Calculated properties

| Formula | Space group | Case | Theory | Bader charge of the Ca atom (defect charge 0) [e] |
|---|---|---|---|---|
| Ge4SeS3 | P-1, no. 2 | calcium substitutional on germanium, ordered alloy, Wyckoff position 2i, coordinated by 3 S at an average distance of 2.44 Å | r²SCAN+rVV10 | 1.52 |
| ZnMgSe2 | P-4m2, no. 115 | calcium substitutional on zinc, atomically ordered alloy | r²SCAN+rVV10 | 1.48 |